First-principles data

MgZnO2:Hf (space group Pmc2₁) with Hf substituting 6.25% of Mg, [Hf_Mg] = 1.3×10²¹ cm⁻³ (ordered alloy, periodic array of neutral dopants, at the undoped r2SCAN lattice, no spin-orbit coupling) was studied in r2SCAN (remark: the same calculation in HSE06 missed its lab check), where its Fermi level above the valence band edge equals 4.104 eV, its rise of the absorption edge equals 1.471 eV, its optical effective mass of the electrons equals 0.607 m_e and its unscreened plasma energy equals 2.45 eV. the gas-phase ligand exchange Ta((CH3)3CN)(N(CH3)2)3 + SiH2Cl2 → TaH((CH3)3CN)(N(CH3)2)2 + SiHCl2N(CH3)2 was studied in PBE0-D3(BJ)//ωB97X-D3(BJ) (remark: not checked against measurements), where its activation enthalpy at 298 K (from separated reactants, singlet path) equals 20.8 kJ/mol.